Computed values

| Crystal | Case | Functional | Result |
|---|---|---|---|
| the gas-phase ligand exchange TiCpCl3 + Zn(C2H5)2 → Ti(C2H5)CpCl2 + Zn(C2H5)Cl | - | ωB97X-D3(BJ) | d(Zn–Cl) of the new bond in the second product 2.11 Å; MBO(Zn–Cl) for the new bond in the second product 1.02; q(Zn) (Hirshfeld, second product) 0.50 e |
| initial complex of Sc(C₂H₅)₂Cl with Zn(C₂H₅)₂ on the gas-phase ligand-exchange pathway to Sc(C₂H₅)₃ + Zn(C₂H₅)Cl | multiplicity: singlet | ωB97X-D3(BJ) | distance between the Zn and Cl atoms that become bonded in the reaction 2.82 Å; Mayer bond order of the new Zn–Cl bond made by the reaction 0.14 |